Computed values

When CH3C adsorbed on the Si-terminated C54 TiSi2(111) surface is calculated with RPBE//rev-vdW-DF2 (remark: the same calculation in rev-vdW-DF2 missed its lab check), the ΔE_form (ref. CH4(g) and H2(g)) is 2.60 eV. When one Rh atom on free-standing pristine monolayer h-BN, at 6% biaxial tension is calculated with RPBE on r2SCAN+rVV10 geometries (remark: not checked against measurements), the trans-sheet penetration energy barrier measured from the as-landed position is 3.96 eV.